{"formula": "PbS", "case": "sheet", "xc": "HSEsol", "calculated band-gap energy [eV]": 1.95}
{"formula": "tetragonal SiGe₂N₄", "sg": "I4̄2d", "xc": "HSE06@PBE", "calculated band-gap energy [eV]": 4.09}
{"formula": "Ga4Al3InP8", "sg": "Pm", "xc": "r2SCAN", "calculated band-gap energy [eV]": 1.86}
{"formula": "CuAuSn", "case": "slab model of the (001) surface, ~13 Å thick", "xc": "PBEsol", "calculated band-gap energy [eV]": 0.00}